Calculated properties

Crystal  Symmetry  System  Method  Remark  E_form [eV]
MoSe2Te2W  P3m1, No. 156  neutral Mo on the W site (Mo_{W}) (site 1 of 2), 36-atom cell, from the pure elements  r2SCAN+rVV10  -  -0.58
GeSi2N4  Pm  neutral Ge vacancy (site 2 of 2), 42-atom cell, from the pure elements  MACE-MPA-0+D3(BJ) (machine-learned potential)  -  9.22
P2SSi2  Cmc21, No. 36  neutral Si monovacancy (V_{Si}), 30-atom cell, from the pure elements  SevenNet-0 (machine-learned potential)  -  2.30
NbO5Ta  Immm, No. 71  neutral Ta monovacancy (V_{Ta}), 42-atom cell, from the pure elements  DFT-r2SCAN  doubtful  18.30
YB6  Pm-3m  neutral B interstitial, 28-atom cell, Y-rich  DFT (LDA)  doubtful: it includes the strain energy of another functional's geometry  3.71
TaMoS2Se2  P-6m2  neutral Se vacancy, 24-atom cell, from the pure elements  PET-OMAD-S (machine-learned potential)  doubtful: it includes the strain energy of another functional's geometry  2.55
AsGaIn2P2  P3m1, No. 156  neutral P monovacancy (V_{P}) (next to 1 Ga and 3 In), 24-atom cell, from the pure elements  SevenNet-0 (machine-learned potential)  -  1.83
ordered Ba0.25Sr0.75  Fm-3m, No. 225  neutral Ba interstitial (Ba_{i}), 32-atom cell, Ba-rich  DFT-PBEsol  -  1.46
Cs3O8ScV2  P-3m1, No. 164  neutral O monovacancy (v_{O}) (4-fold site), 28-atom cell, from the pure elements  vdW-DF-cx  doubtful: it includes the strain energy of another functional's geometry  5.71
CGeSi4  P3m1, No. 156  neutral Ge monovacancy (V_{Ge}), 24-atom cell, from the pure elements  DFT-PBE  doubtful: it includes the strain energy of another functional's geometry  3.22
ScGa2AlN4  P-42m  neutral Al-on-Sc antisite, 32-atom cell, from the pure elements  vdW-DF-cx  doubtful: it includes the strain energy of another functional's geometry  0.03
Cs2HfI6  Fm-3m  neutral Hf vacancy, 36-atom cell, from the pure elements  DFT-PBE  -  6.91
AlAsInP  Pm, No. 6  neutral P monovacancy (V_{P}) (site 1 of 3), 24-atom cell, from the pure elements  DFT (LDA)  doubtful: it includes the strain energy of another functional's geometry  3.39
ordered W0.75Mo0.25S2  P-6m2, No. 187  neutral W monovacancy (V_{W}) (site 2 of 2), 36-atom cell, from the pure elements  rVV10  -  5.15
As3RbZn4  P4/mmm, No. 123  neutral As monovacancy (V_{As}) (8-fold site), 32-atom cell, from the pure elements  r2SCAN+rVV10  doubtful: it includes the strain energy of another functional's geometry  1.89
K3Nb2O9Ta  P4mm, No. 99  neutral Nb monovacancy (V_{Nb}) (site 1 of 2), 30-atom cell, from the pure elements  DFT-PBE  -  16.81
zincblende CdTe  F-43m, No. 216  neutral Te monovacancy (V_{Te}), 32-atom cell, Cd-rich  DFT (LDA)  doubtful  2.03
O9Pb3Ti2Zr  Pmm2, No. 25  neutral Pb monovacancy (V_{Pb}) (site 1 of 2), 30-atom cell, from the pure elements  DFT-PBE  -  3.99
B6PN5  P31m  neutral N interstitial, 36-atom cell, from the pure elements  r2SCAN+rVV10  -  6.05
luzonite-type Ga3InP4  P-43m  neutral P-on-In antisite, 32-atom cell, from the pure elements  DFT-PBEsol  -  2.21
ordered Ge0.375Si0.625  R3m, No. 160  neutral Si monovacancy (V_{Si}) (site 5 of 5), 32-atom cell, Si-rich  revPBE  doubtful: it includes the strain energy of another functional's geometry  2.86
ordered Sn0.125Ge0.875  P3m1, No. 156  neutral Sn monovacancy (V_{Sn}), 32-atom cell, Ge-rich  SevenNet-0 (machine-learned potential)  -  1.11
SiTa2  Fm-3m, No. 225  neutral Ta monovacancy (V_{Ta}), 24-atom cell, Si-rich  DFT-r2SCAN  doubtful: it includes the strain energy of another functional's geometry  1.10
WMo3Se8  Pmm2  neutral Se vacancy (site 1 of 4), 24-atom cell, from the pure elements  DFT-r2SCAN  doubtful: it includes the strain energy of another functional's geometry  2.86